Calculated properties

tetragonal HfZrNb2Si2 [I4mm, #107]
functional: vdW-DF-cx
calculated band gap: 0.0 eV

SrMg2Ti2O7 [Imm2]
functional: HSE06
calculated band gap: 3.9 eV

WC-type RuB, +2% (10-10) biaxial strain, out-of-plane dimension fixed
functional: SCAN
density of states within about 0.2 eV of the Fermi level: 0.257 states/eV per atom
mean Fermi velocity: 6.979 10⁵ m/s
energy relative to the unstrained cell: 21.50 meV/atom
mean in-plane stress, positive in tension: 15.45 GPa

tetragonal V2Ru3Zn [P4/mmm, #123], -2.4% strain along the [001] axis, no transverse cell relaxation
functional: PBEsol
remark: without LO-TO splitting
highest zone-center phonon frequency: 289 cm⁻¹

tetragonal Mg2Y3Ag [P4/mmm, #123], at the lattice parameters of Mg2Sc3Ag
functional: r²SCAN
density of states within about 0.2 eV of the Fermi level: 0.725 states/eV per atom
Drude plasma energy (mean over directions): 3.352 eV
Drude plasma energy (in the basal plane): 3.566 eV
Drude plasma energy (along c): 2.874 eV
resistivity times mean free path, ρλ (mean over directions): 17.44 10⁻¹⁶ Ω m²
resistivity times mean free path, ρλ (in the basal plane): 15.08 10⁻¹⁶ Ω m²

tetragonal Ca2MnO2Cl2 [I4/mmm, #139]
functional: r²SCAN
net magnetic moment: 0.7 μB per atom

Tl2HSBr [P21/m]
functional: PBEsol
mean electronic relative permittivity: 7.139
long-wavelength refractive index (mean over directions): 2.672

tetragonal Zr2SiGeO8 [I-4m2, #119], (110) plane strained biaxially by +2%
functional: r²SCAN
strain normal to the (110) plane: -2.399 %

rhombohedral SrLaAsS [R3m, #160]
functional: r²SCAN
volume: 29 Å³ per atom

orthorhombic Fe3NiB2 [Fmm2, #42]
functional: optB86b-vdW
net magnetic moment: 1.0 μB per atom

tetragonal Au2AgSn [P4/mmm, #123]
functional: r2SCAN+rVV10
formation energy: -0.1 eV per atom

triclinic MgCdSn2P2As2 [P1, #1]
functional: PET-OMat-S (machine-learned potential)
remark: without LO-TO splitting
highest zone-center phonon frequency: 338 cm⁻¹